Q: What does r2SCAN+SOC + Boltzmann transport give for Zr2Si (space group I4/mcm, no. 140) (remark: the same calculation in r2SCAN missed its lab check)?
A: The phonon-limited electrical resistivity along a at 373 K is 40.3 μΩ-cm, the ρph along the c axis at 373 K is 15.5 μΩ-cm and the direction-averaged phonon-limited resistivity at 373 K is 26.3 μΩ-cm.

Task: estimate the r2SCAN + Boltzmann transport result for ε1-Cu3Ge (in the setting with a < b) (remark: this method missed its lab check).
Answer: phonon-limited electrical resistivity along a at 373 K 7.89 μΩ-cm, phonon-limited electrical resistivity along b at 373 K 9.59 μΩ-cm, ρph along the c axis at 373 K 11.8 μΩ-cm and direction-averaged phonon-limited resistivity at 373 K 9.50 μΩ-cm

Task: estimate the r2SCAN + Boltzmann transport result for HfNi2Si2 (space group I4/mmm) (remark: this method missed its lab check).
Answer: phonon-limited electrical resistivity along a at 373 K 19.9 μΩ-cm, ρph along the c axis at 373 K 10.7 μΩ-cm and direction-averaged phonon-limited resistivity at 373 K 15.5 μΩ-cm

Q: What does r2SCAN + Boltzmann transport give for Al2Ti (space group Cmmm) (with the a axis shorter than b) (remark: this method missed its lab check)?
A: The phonon-limited electrical resistivity along a at 373 K is 15.9 μΩ-cm, the phonon-limited electrical resistivity along b at 373 K is 22.3 μΩ-cm, the ρph along the c axis at 373 K is 29.1 μΩ-cm and the direction-averaged phonon-limited resistivity at 373 K is 21.1 μΩ-cm.

Task: estimate the RPBE + Boltzmann transport result for Ni3Sb (space group Pmmn, no. 59) (in the setting with a < b) (remark: the same calculation in r2SCAN missed its lab check).
Answer: phonon-limited electrical resistivity along a at 373 K 13.8 μΩ-cm, phonon-limited electrical resistivity along b at 373 K 25.4 μΩ-cm, ρph along the c axis at 373 K 18.8 μΩ-cm and direction-averaged phonon-limited resistivity at 373 K 18.2 μΩ-cm

Q: What does r2SCAN+SOC + Boltzmann transport give for NiAs-type PtBi (remark: the same calculation in r2SCAN missed its lab check)?
A: The phonon-limited electrical resistivity along a at 373 K is 17.6 μΩ-cm, the ρph along the c axis at 373 K is 25.7 μΩ-cm and the direction-averaged phonon-limited resistivity at 373 K is 19.7 μΩ-cm.

Q: What does PBEsol + Boltzmann transport give for hexagonal WC (remark: the same calculation in r2SCAN missed its lab check)?
A: The phonon-limited electrical resistivity along a at 373 K is 15.5 μΩ-cm, the ρph along the c axis at 373 K is 15.9 μΩ-cm and the direction-averaged phonon-limited resistivity at 373 K is 15.6 μΩ-cm.

Task: estimate the PBEsol + Boltzmann transport result for Pd2Be (space group I4/mmm, no. 139) (remark: the same calculation in r2SCAN missed its lab check).
Answer: phonon-limited electrical resistivity along a at 373 K 3.87 μΩ-cm, ρph along the c axis at 373 K 6.76 μΩ-cm and direction-averaged phonon-limited resistivity at 373 K 4.52 μΩ-cm